Simulation summary

Calculations on polar orthorhombic (Pca21) HfO2 with Y on 12.5% of the cation sites, Ge on 6.25% of the cation sites and compensating vacancies on 3.12% of the O sites (stress-free, one quasi-random Hf26Y4Ge2O62 cell, lowest unconstrained path found for polarization reversal in 32 formula units) with r²SCAN+rVV10 (remark: not checked against measurements) yield a transition-state energy for polarization switching, relative to the initial polar state of 20.8 meV per formula unit.